Computed values

Within HSE06, near-interfacial V_O in an amorphous Al2O3/InGa3Zn2O8 bilayer, both layers amorphous (at a depth of 3.1 Å in amorphous Al2O3 from interface 2, 3-fold coordinated by Al) (remark: one site in one model; one charge is only metastable; a lower structure may be missing; this method missed its lab check; includes rebonding) is found to have a charge transition level above the a-InGa3Zn2O8 VBM for +1 → +2, at the fixed geometry of the initial charge state of 1.15 eV, a reorganisation energy released in charge state +2 after vertical charge transition from +1 of 3.32 eV and a 1D configuration coordinate offset ΔQ, charge states +2/+1 of 14.1 amu^½ Å.